Computed values

ωB97X-D3(BJ) run on transition state of the gas-phase oxidative addition CoCp(CO) + CH3CH2I → Co(C2H5)CpI(CO), on the triplet surface finished: imaginary frequency ν‡ (absolute value) = 354 1/cm, Co–H bond length (additional bond between the reactants) = 1.79 Å, Mayer bond order of the additional Co–H bond between the two reactants = 0.23, net Hirshfeld charge on the first reactant moiety = -0.03 e, total spin population on the atoms of the first reactant = 2.08
scalar-relativistic MP2 run on pair of neutral Ca and Tc atoms in vacuum, head-on impact, CM-frame energies, lowest electronic state obtained (remark: not checked against measurements; less sure, as one determinant describes the pair poorly) finished: classical turning point at 1 eV = 1.938 Å
HSE06 hybrid DFT run on c-silicon, complex of a substitutional tin atom and a silicon vacancy, charge +1, spin 1/2, about C2h symmetry, nucleus: Si with 3 Si at 2.34 to 2.39 Å and 1 Sn at 2.89 Å, 3.86 Å from the atom with the most spin, mean of 4 alike (remark: sensitive to the k-mesh; rough, as it's sensitive to the k-mesh; the isotropic part lacks core polarization) finished: ²⁹Si isotropic hyperfine coupling constant = -32.2 MHz, ²⁹Si anisotropic HFCC A_aniso (A∥ = A_iso + 2A_aniso) = -6.53 MHz
scalar-relativistic ωB97M-V run on an isolated pair of neutral Ba and Au atoms, lowest electronic state found, relative to the separate atoms (remark: not checked against measurements) finished: interatomic potential at 0.9 Å = 565.2 eV, interatomic potential at 1 Å = 353.7 eV, interatomic potential at 1.1 Å = 223.2 eV, interatomic potential at 1.2 Å = 142.4 eV, interatomic potential at 1.3 Å = 91.78 eV, interatomic potential at 1.4 Å = 59.57 eV
DD-RSH-CAM run on m-hafnium oxide, ruthenium-on-hafnium substitution (remark: a further charge may be stable) finished: lowest value of q among the stable charge states = -4 e
HSE06 hybrid DFT run on interstitial oxygen in a stack of amorphous SiO2 sandwiched between TaN(001) electrodes with 4.0 more O atoms per nm², at interface 1, 8.3 Å from the electrode's outer plane, in amorphous SiO2, 8.0×10¹³ per cm² (remark: one site in one model; the defect moves or rebonds away from this site; includes a wider rearrangement of the stack; a lone defect's would differ; only one void was searched; not checked against measurements) finished: formation energy at the Fermi energy of the electrode, using the O2 molecule as the chemical potential reference = -2.62 eV
transition-state theory on r2SCAN+rVV10 run on bare W(110), reaction MoCl5 → MoCl4* + Cl* at a full inhibitor layer of 2,2,6,6-tetramethyl-3,5-heptanedione (enol) (bound by Hthd → C11H19O2* + ½ H2; 1.3 per nm²), less one molecule per cell,, 1.48 nm² cell, gas at 10 Pa (remark: not checked against measurements; an unconfirmed saddle; other bonds change too; with estimated vibrations) finished: log10 of the net rate per site in s⁻¹ at 250 °C, ignoring competing reactions = 4.1, log10 of the net rate per site in s⁻¹ at 400 °C, ignoring competing reactions = 4.1, log10 of the net rate per site in s⁻¹ at 550 °C, ignoring competing reactions = 4.0
rev-vdW-DF2 run on reaction Al(iPr-amd)I* → Al(iPr-amd)* + I* on Al/Co-terminated CoAl(110), iPr-amd: N,N'-diisopropylacetamidinate (remark: this method missed its lab check; a bond is so stretched that an adsorbate may be little more than its pieces) finished: transition-state energy relative to the adsorbed reactant = 0.42 eV
rev-vdW-DF2 run on cyclo[CH(O)CHCHCHCH]* → C5H5* + O* on the Mo(110) surface (remark: not checked against measurements) finished: reaction energy relative to isolated adsorbed species, without coadsorbate interactions = -1.64 eV
r2SCAN meta-GGA run on beta-silicon nitride, carbon-on-silicon substitution, charge +1, Cs symmetry, local vibrational mode: the highest of 2, mainly a stretch of N-C finished: proportion of the vibrational mode's kinetic energy localised on the carbon of the defect = 0.62, fractional contribution to the kinetic energy of the mode from one nitrogen atom located 1.38 Å from the defect carbon = 0.23, KE(N)/KE(mode) for N at 1.41 Å from defect C (higher ratio of 2 such atoms) = 0.03, fraction of the mode's kinetic energy on an N atom 1.41 Å from the defect's C (smaller fraction of 2 such atoms) = 0.03, polar angle θ of the displacement relative to c (defect C) = 89 deg
LC-ωPBE-D3(BJ)/SMD//B3LYP-D4 run on aqueous cleavage of the Si-O bond of SiF2-O in the ring SiF2O(SiH2O)4 (a cluster model of SiO2) by HF2⁻, microsolvated by 3 extra waters, 1 mol/L etchant, associative route (remark: this method missed its lab check) finished: overall free-energy barrier ΔG‡ (25 °C, largest climb from the reactants or any earlier minimum) = 34.6 kJ/mol, base-10 logarithm of the per-bond Eyring rate in s⁻¹ at 25 °C and an etchant concentration of 1 mol L⁻¹ = 6.7
r2SCAN meta-GGA run on w-Al0.83Sc0.17N:Y with Y at 12.5% of cation sites, zero external stress, random alloy modelled by one Al34Sc8Y6N48 SQS, no domain walls (remark: the same calculation in r2SCAN+rVV10 missed its lab check) finished: piezoelectric strain coefficient d33 = 16.2 pm/V, piezoelectric strain coefficient d31 = -6.3 pm/V, piezoelectric strain coefficient d15 = -3.1 pm/V, effective piezoelectric coefficient d33,f of a clamped film along c = 9.46 pm/V
binary-encounter-Bethe (BEB) theory on Hartree-Fock orbitals with an ωB97M-V threshold run on gaseous IrCp(CO), name: carbonyl(cyclopentadienyl)iridium (remark: not checked against measurements; Hartree-Fock's electronic state may differ from DFT's; a ground state's spin is unsure) finished: electron-impact TICS at 50 eV = 17.5 Å², electron-impact TICS at 70 eV = 18.7 Å², electron-impact TICS at 100 eV = 18.4 Å², electron-impact TICS at 200 eV = 14.9 Å², electron-impact TICS at 500 eV = 8.89 Å², electron-impact TICS at 1000 eV = 5.44 Å²
optB88-vdW//rev-vdW-DF2 run on cyclo-SiSiSi_ads at the Ru(10-15) surface (remark: the same calculation in rev-vdW-DF2 missed its lab check; an adsorbate's atoms are at most weakly bonded to each other) finished: ΔE_form (ref. SiH4(g) and H2(g)) = -5.01 eV
ωB97X-D3(BJ) run on gaseous CrCl2, name: chromium dichloride finished: Cr Hirshfeld charge = 0.59 e, q_Hirshfeld per Cl atom = -0.29 e, Hirshfeld spin density on Cr = 3.89, Hirshfeld atomic spin population of each Cl = 0.06
r2SCAN+rVV10//rev-vdW-DF2 run on elementary step SiH2* → SiH* + H* on the Si-terminated (011) surface of PtSi (axes b < a < c) (remark: not checked against measurements) finished: reaction energy relative to isolated adsorbed species, without coadsorbate interactions = -0.42 eV
r2SCAN meta-GGA run on a-InGaZnO4, In atom (bonded to 6 O; 2.48 Å from the defect) at interstitial H (charge +1; as a hydroxyl; nearest metals Ga at 2.4 Å, In at 2.5 Å, In at 2.7 Å, In at 2.9 Å and In at 3.0 Å) (remark: such values missed their lab check, which had only other elements; a learned potential made the glass) finished: ¹¹⁵In quadrupolar coupling constant C_Q = 176 MHz, electric field gradient asymmetry parameter = 0.54
r2SCAN+rVV10//rev-vdW-DF2 run on the reaction Co(iPr-amd)2(g) + Si2H6(g) → CoSi2(s) + 2 CH3CCH(g) + 4 CH3CN(g) + C2H4(g) + 8 H2(g), iPr-amd: N,N'-diisopropylacetamidinate (remark: this method missed its lab check, putting depositions too far uphill) finished: ΔE_elec of reaction = 10.24 eV, Gibbs reaction energy at 200 °C, all gases at 1 bar each = -0.49 eV, Gibbs reaction energy at 300 °C, all gases at 1 bar each = -2.35 eV, Gibbs reaction energy at 400 °C, all gases at 1 bar each = -4.22 eV
RPBE//rev-vdW-DF2 run on Mo(NH3)Br3* dissociation to Mo(NH2)Br3* and H* on the Mo/N termination of β-Mo2N(001) (remark: this method puts whole depositions too far uphill) finished: reaction energy relative to isolated adsorbed species, without coadsorbate interactions = -0.80 eV
CCSD(T)//ωB97X-D3(BJ) run on gas-phase bond fission of V(O)H2 yielding VH2 + O (remark: not checked against measurements; some of this molecule's thresholds have a large triples correction) finished: BDE at 0 K = 6.67 eV
r2SCAN meta-GGA run on osmium (Os) in P6_3/mmc, No. 194, unsupported (11-20) film with a thickness of 0.41 nm, made, 3 monolayers (remark: magnetic here, unlike the bulk, perhaps spuriously) finished: separation of atomic planes 1 and 2 from the top after relaxation = 1.248 Å, separation of atomic planes 2 and 3 from the top after relaxation = 1.248 Å
r2SCAN+rVV10 run on w-Ga0.75Sc0.25N:La with La at 4.17% of cation sites, zero external stress, random alloy modelled by one Ga34Sc12La2N48 SQS, no domain walls finished: clamped-ion contribution to the piezoelectric constant e33 = -0.89 C m⁻², internal-strain part of the piezoelectric stress constant e33 = 2.53 C m⁻², clamped-ion C33 = 364 GPa
RPBE on rescaled PBEsol geometries run on Ta in Im-3m, (3 2 -1) surface, unreconstructed, vicinal to (110) (remark: not checked against measurements) finished: work function = 4.0 eV
optB88-vdW//rev-vdW-DF2 run on reaction Zn(C2H5)(dmap)* → Zn(dmap)* + C2H5* on Cu(111), dmap: 1-dimethylamino-2-propoxide (remark: this method puts whole depositions too far uphill) finished: reaction energy relative to isolated adsorbed species, without coadsorbate interactions = 0.13 eV
ωB97M-V with measured sublimation enthalpies and rev-vdW-DF2's formation energy of the solid run on reaction 2 Ir(CH2CHCH2)(CO)3(g) + 9 Al(CH3)3(g) → Ir2Al9(s) + 33/2 C2H2(g) + 6 CO(g) + 29 H2(g) (remark: this method missed its lab check) finished: reaction enthalpy at 298 K = 42.97 eV
CCSD(T)//ωB97X-D3(BJ) run on appearance of H⁺ from gaseous InH2(NH3) under electron impact (co-products: InH(NH3) + 2 e⁻) (remark: not checked against measurements) finished: thermodynamic threshold (T = 0 K) = 15.21 eV
rev-vdW-DF2 run on reaction of adsorbed cyclopentadienyl to give adsorbed CHCHCHCHCH on the (111) surface of rhodium (remark: this method missed its lab check) finished: transition-state energy relative to the adsorbed reactant = 1.14 eV
LAK on r2SCAN geometries run on amorphous indium gallium zinc oxide with an atomic ratio of In:Ga:Zn = 3:1:2, O atom (bonded to 2 In and 1 Zn at 2.02 to 2.18 Å), quenched structure 4, no defects (remark: such values missed their lab check; a learned potential made the glass) finished: oxygen-17 quadrupolar coupling C_Q = 4.50 MHz
GGA-PBEsol run on wurtzite AlN with Ca on 8.33% of the cation sites and V on 4.17% of the cation sites, stress-free, one quasi-random Al42Ca4V2N48 cell finished: longitudinal sound velocity v_33^D = 9.73 km/s
HSE06 ΔSCF on r2SCAN+rVV10 geometries run on a-SiO2 (4.1 Si-CH3/nm²), O atom (in a molecule with no bond to the surface; bonded to C and Si; one of 3 alike) of intact adsorbed Si(nPr)(OMe)3, coverage 0.69 × 10¹⁴ cm⁻² (remark: not checked against measurements; one small patch, and a learned potential made the glass) finished: core-level O 1s binding-energy shift (relative to O bonded to C and Si in gaseous Si(nPr)(OMe)3) = -0.61 eV
GGA-PBEsol run on intermetallic Hf2Hg in I4/mmm, No. 139, cell and coordinates from the r²SCAN meta-GGA (remark: the lattice has imaginary phonons at 295 K in one or more functionals) finished: ballistic conductance per unit area across the (001) plane = 0.487 ×10¹⁵ S/m², ballistic conductance per unit area across the (100) plane = 0.601 ×10¹⁵ S/m², ballistic conductance per unit area across the (110) plane = 0.631 ×10¹⁵ S/m², ballistic conductance per unit area across the (101) plane = 0.592 ×10¹⁵ S/m², ballistic conductance per unit area across the (111) plane = 0.625 ×10¹⁵ S/m²
HSE06 hybrid DFT run on periclase (magnesium oxide), complex of a lithium-on-magnesium substitution and a missing magnesium atom, energetically preferred configuration in each charge state (remark: the supercell may bias an open shell's anisotropy; not checked against measurements) finished: (0/-1) charge transition level above the VBM at -1.5% hydrostatic volume change = 1.219 eV, (0/-1) charge transition level above the VBM at +1.5% hydrostatic volume change = 1.286 eV, charge transition level ε(0/-1) relative to the VBM at -2% biaxial strain in the (001) plane, most favorable defect orientation = 1.267 eV, (0/-1) charge transition level above the VBM at -1% strain under uniaxial stress along [110], most favorable defect orientation = 1.266 eV, (0/-1) charge transition level above the VBM at +1% strain under uniaxial stress along [110], most favorable defect orientation = 1.225 eV